Computed values

tetragonal CuIr2Mo (#123) was studied in hybrid DFT (HSE06), where its volume equals 13.8 Å³ per atom.
hexagonal Sn3Al2Ba (#191) was studied in DFT (PBEsol) (remark: doubtful: it relaxed to a cell whose proportions differ from the given one's by over 8%), where its volume equals 27.4 Å³ per atom.
rhombohedral Bi2Au3Na2Cs (#166) was studied in DFT (PBEsol) (remark: doubtful: it relaxed to a cell whose proportions differ from the given one's by over 8%), where its shear modulus (Hill average) equals 11.60 GPa, its Young's modulus (Hill average) equals 29.32 GPa, its elastic constant C11 equals 44.17 GPa, its elastic constant C12 equals 24.26 GPa, its elastic constant C13 equals 15.97 GPa and its elastic constant C33 equals 17.23 GPa.
As measured, unstrained PbO2 (β, P42/mnm) has an optical gap of 1.7 eV. alpha-PbO2 (#60) (under uniaxial strain of +1% in the [100] direction) was studied in vdW-DF3-opt2, where its calculated band gap equals 0.00 eV.